Calculations on a neutral native oxygen interstitial (O_i) in tetragonal ordered Cd0.5Zn0.5O (space group I-42d) (32-site supercell, all Δμ = 0 relative to the elemental phases) with PBEsol+D3(BJ) (remark: doubtful: it includes the strain energy of another functional's geometry) yield a defect formation energy of 1.4 eV.
Calculations on a neutral barium vacancy (V_Ba) in cubic KBaHgSb (space group F-43m) (32-site supercell, all Δμ = 0 relative to the elemental phases) with PBEsol+D3(BJ) (remark: doubtful: it includes the strain energy of another functional's geometry) yield a defect formation energy of 3.8 eV.
With LDA, we obtain for a neutral N vacancy (site 1 of 5) in InGa5N5Sb (space group P3m1) (36-atom cell, from the pure elements) (remark: doubtful: it includes the strain energy of another functional's geometry) a defect formation energy of 2.9 eV.
Calculations on neutral nitrogen at an interstitial site (N_i) in tetragonal Pd9Au2Zn (space group P4/mmm) (24-site supercell, all Δμ = 0 relative to the elemental phases) with r²SCAN yield a defect formation energy of 1.4 eV.
Calculations on a neutral native strontium interstitial (Sr_i) in rhombohedral RaSrBr4 (space group R-3m) (24-site supercell, all Δμ = 0 relative to the elemental phases) with r²SCAN yield a defect formation energy of 2.0 eV.
With r2SCAN+rVV10, we obtain for neutral oxygen at an interstitial site (O_i) in hexagonal SrIn5 (space group P6/mmm) (36-atom cell, Sr-rich growth conditions) (remark: doubtful) a defect formation energy of -2.9 eV.
With SevenNet-l3i5 (machine-learned potential), we obtain for neutral nitrogen at an interstitial site (N_i) in hexagonal BaRh6Ge4 (space group P-6m2) (33-site supercell, all Δμ = 0 relative to the elemental phases) a defect formation energy of 1.3 eV.
With MACE-MPA-0 (machine-learned potential), we obtain for a neutral gallium vacancy (V_Ga) in orthorhombic In2GaN3 (space group C222_1) (24-site supercell, all Δμ = 0 relative to the elemental phases) a defect formation energy of 6.5 eV.
Calculations on a neutral native nickel interstitial (Ni_i) in trigonal Pt3NiAl5 (space group P3m1) (36-site supercell, all Δμ = 0 relative to the elemental phases) with PET-OMat-S (machine-learned potential) yield a defect formation energy of -1.2 eV.
Calculations on a neutral S vacancy in MgSc4C2S (space group P-6m2) (32-atom cell, from the pure elements) with HSE (remark: doubtful: it includes the strain energy of another functional's geometry) yield a defect formation energy of 4.4 eV.
With r2SCAN-L, we obtain for a neutral native zirconium interstitial (Zr_i) in tetragonal ZrPt2Si2 (space group P4/nmm) (40-site supercell, all Δμ = 0 relative to the elemental phases) (remark: doubtful: it includes the strain energy of another functional's geometry) a defect formation energy of 3.9 eV.
Calculations on neutral antisite phosphorus on the aluminum sublattice (P_Al) (next to 1 As and 3 P) in monoclinic Ga3Al3P4As2 (space group Cm) (36-site supercell, all Δμ = 0 relative to the elemental phases) with GGA-PBEsol yield a defect formation energy of 2.7 eV.